Within HSE06, a CaPd₂Sn(100) slab in Pna2₁ (slab thickness = 3.7 Å) is found to have a work function Φ of 3.3 eV. Within HSE06, a W₂NiP₃(100) slab in C2/m (slab thickness = 18.2 Å) is found to have a work function Φ of 4.6 eV. a CoPt₈(110) slab in I4/mmm (slab thickness = 5.8 Å) was studied in HSE06, where its work function Φ equals 5.5 eV. a Sc₅MoN₆(010) slab in C2/m (slab thickness = 14.0 Å) was studied in HSE12s, where its work function Φ equals 2.5 eV. Within r2SCAN+rVV10, a TiCoAs(010) slab in Pnma (slab thickness = 7.3 Å) is found to have a work function Φ of 4.4 eV. A (101̄0) slab of MgIn₂As₂ (thickness ≈ 10 Å, indices referred to the ordered cell, Al substituted for the outermost In) was studied in PBEsol, where its work function Φ equals 4.7 eV. The (110) surface of Heusler NbCo2Al in Fm-3m (8.3 Å film) was studied in HSE12s (remark: doubtful), where its work function Φ equals 4.6 eV. a marcasite FeS₂(100) slab (slab thickness = 11.0 Å) was studied in LDA, where its work function Φ equals 5.0 eV. The (11-20) surface of K2MgCoH6 in P-3m1 (11.5 Å film) was studied in HSE06, where its work function Φ equals 2.6 eV. Within MGGAC, the (10-10) surface of MgTiN2 in R-3m (6.1 Å film) is found to have a work function Φ of 4.4 eV. a Hf₄PdCu(110) slab in P4/mmm (slab thickness = 11.2 Å) was studied in HSE06, where its work function Φ equals 3.8 eV. Within MS0, a MnP-type PtGe(110) slab in Pnma (slab thickness = 9.4 Å) is found to have a work function Φ of 4.8 eV.